| compound | case | method | remark | Ge 2p core-level binding-energy shift ΔEB from the average peak position inside the pristine germanium [eV] |
|---|---|---|---|---|
| GeO2/Ge(001) | Ge atom (bonded to 3 O at 1.75 to 1.77 Å and 1 Ge at 2.51 Å; 1.4 Å from the defect's centre; 2.9 Å into the amorphous GeO2 from the interface) at an O vacancy (charge 0; 1.5 Å into the amorphous GeO2 from the interface) in a stack | r2SCAN ΔSCF on HSE06 geometries | atoms' shifts narrowly missed their lab check; one small model of the interface; includes this model's interface dipole | 1.35 |